First-principles data

HfO2 (space group Pca21), Mg on Hf's site, net spin 1 μB at charge -1 and 0 μB at charge -2 by HSE06 + one-dimensional multiphonon theory (remark: one charge is never the lowest (negative U); from an extrapolated curve; near or past the s-wave limit, so it only shows fast capture; such values missed their lab check badly, and real capture can be far faster) → hole capture cross section by direct multiphonon emission at 300 K for the defect in charge state -2 7e-13 cm², hole capture cross section by direct multiphonon emission at 150 K for the defect in charge state -2 1.6e-12 cm², hole capture cross section by direct multiphonon emission at 450 K for the defect in charge state -2 4.1e-13 cm², nonradiative hole capture coefficient at 300 K, direct multiphonon emission, for a centre initially in charge state -2 4.4e-06 cm³/s, activation energy of the hole capture cross section near 300 K for charge state -2 -0.03 eV